Computed values

Q: What does HSE06 hybrid DFT give for Ru on Ga's site in wurtzite GaN in P63mc (charge +2, spin 1/2, about Cs symmetry, nucleus: Ga with 4 N at 1.92 to 2.07 Å, 3.19 Å from the atom with the most spin)?
A: The nuclear quadrupole coupling constant (NQCC) of gallium-69 is 38.8 MHz, the quadrupolar asymmetry parameter ηQ is 0.17, the atomic spin population (Voronoi partitioning) is 0.013 electrons, the s-orbital spin population in the atom's PAW sphere is 0.002 electrons, the p contribution to the site's PAW-sphere spin magnetisation is 0.011 electrons and the d-orbital spin population in the atom's PAW sphere is 0.002 electrons.

Task: estimate the HSE06 hybrid DFT result for the F–Mg complex (FO–MgGa) in beta-Ga₂O₃ (charge +1, spin 1/2, on the O site with 3 Ga at a mean 1.91 Å and the Ga site with 6 O at a mean 2.00 Å, about C1 symmetry, nucleus: Ga with 4 O at 1.80 to 1.92 Å, 1.92 Å from the atom with the most spin).
Answer: nuclear quadrupole coupling constant (NQCC) of gallium-69 33.7 MHz, quadrupolar asymmetry parameter ηQ 0.24, atomic spin population (Voronoi partitioning) -0.005 electrons, s-orbital spin population in the atom's PAW sphere -0.005 electrons, p contribution to the site's PAW-sphere spin magnetisation -0.009 electrons and d-orbital spin population in the atom's PAW sphere 0.005 electrons